Mo3VMgN6 (space group #188) was studied in DFT-PBEsol, where its mean atomic volume equals 9.8 Å3/atom. In2CrTe4 (space group P-3m1) was studied in r2SCAN+rVV10, where its mean atomic volume equals 32.9 Å3/atom.